Calculated properties

With r2SCAN+rVV10, we obtain for HgAl$_2$GeAs$_4$ (I$\bar{4}$2m) a compression modulus of 72 GPa.